Calculated properties

trigonal AlMgSbTe (space group P3m1) by r2SCAN+rVV10 -> shear modulus of elasticity 20 GPa, Young's modulus 53 GPa
tetragonal BiCuI₄ (space group P4₁22) by r2SCAN+rVV10 -> shear modulus of elasticity 10 GPa, Young's modulus 26 GPa
trigonal C₂NTi₃ (space group P-3m1) by r2SCAN meta-GGA -> shear modulus of elasticity 212 GPa, Young's modulus 507 GPa
orthorhombic CoHfO₆Sc₂ (space group Ibca) by r2SCAN+U+rVV10 -> shear modulus of elasticity 72 GPa, Young's modulus 192 GPa
tetragonal CsHf₃Ir₈Ru₃Sb₂ (space group P4/mmm) by r2SCAN meta-GGA -> shear modulus of elasticity 63 GPa, Young's modulus 157 GPa
gadolinium aluminum garnet (Gd₃Al₅O₁₂) by r2SCAN+rVV10 -> shear modulus of elasticity 110 GPa, Young's modulus 276 GPa
trigonal Mn₂O₆Pb (space group P-31m) by r2SCAN+rVV10 -> shear modulus of elasticity 92 GPa, Young's modulus 237 GPa
hexagonal MoN₂₄Ta₃W₁₂ (space group P6₃/mcm) by r2SCAN meta-GGA -> shear modulus of elasticity 169 GPa, Young's modulus 420 GPa
orthorhombic Ag₂F₄Zn (space group Pbam) by GGA-PBEsol -> shear modulus of elasticity 19 GPa, Young's modulus 52 GPa
cubic Pd₉Te₈ (space group Fm-3m) by r2SCAN meta-GGA -> shear modulus of elasticity 16 GPa, Young's modulus 45 GPa
orthorhombic Ba₂₅F₅₄Pb (space group Imm2) by r2SCAN meta-GGA -> shear modulus of elasticity 23 GPa, Young's modulus 61 GPa
orthorhombic BaSe₃Si (space group Pnma) by r2SCAN meta-GGA -> shear modulus of elasticity 21 GPa, Young's modulus 52 GPa
Ni4CdGa3Pb (space group P4/nmm) by GGA-PBEsol -> shear modulus of elasticity 33 GPa, Young's modulus 90 GPa
orthorhombic B₂CaRh₂ (space group Fddd) by r2SCAN meta-GGA -> shear modulus of elasticity 58 GPa, Young's modulus 155 GPa
TaW2Mo (space group C2/m) by r2SCAN meta-GGA -> shear modulus of elasticity 131 GPa, Young's modulus 339 GPa
ScZrMnAl2Si (space group Cmc21) by r2SCAN meta-GGA -> shear modulus of elasticity 84 GPa, Young's modulus 201 GPa